Simulation summary

Crystal	Symmetry	Case	Method	Remark	Result
CdHfN2	P3m1	(20-21) surface	DFT (r2SCAN)	-	surface energy γ 1.54 J/m²
Sn3In4O12(112)	P-1, #2	-	r2SCAN+rVV10	-	E_vac − E_CBM (semilocal DFT) 5.62 eV; IE (semilocal DFT) 7.44 eV
pyroxene ZnCaGe2O6	-	-	hybrid DFT (HSE06)	-	HSE06 Fermi surface complexity factor for electrons 1; HSE06 conduction-band effective mass in the light-mass direction 0.35 mₑ; HSE06 electron effective mass along the heaviest direction 0.38 mₑ; smallest HSE06-calculated vertical energy difference between the electron band and the next band near the CB edge 2.38 eV; assured Fermi surface complexity factor for electrons from HSE06 1; assured conduction-band density of states effective mass at the HSE06 level 0.36 mₑ
In2Sc6O(20-21)	P-3m1, #164	-	DFT (r2SCAN)	on (20−21), next to Sc, at a higher saddle than the lowest, with the bond at 1.35 Å	energy of the N2 dissociation transition state with the r2SCAN functional -1.359 eV
Na2BeB2O5	C2/c	-	r2SCAN+rVV10, averaged at 300 K	-	mean hole effective mass m_h* 8.00 mₑ
GaCo2Dy2	Immm, #71	treated as non-magnetic	DFT (r2SCAN)	-	formation energy -0.31 eV atom⁻¹
Mg2Pt	I4/mcm	neutral Pt vacancy, Pt-rich	DFT (r2SCAN)	-	defect formation enthalpy ΔH_f 2.76 eV
Ac2InTe	Cmcm	-	r2SCAN+rVV10	-	formation energy -1.20 eV atom⁻¹